Calculated properties

Q: What does r2SCAN+rVV10 give for CsYbCoS3 (space group Cmcm)?
A: The unsigned quadrupole coupling constant (QCC) of Co is 16.6 MHz and the highest zero-field quadrupole resonance frequency of the Co nuclei is 3.17 MHz.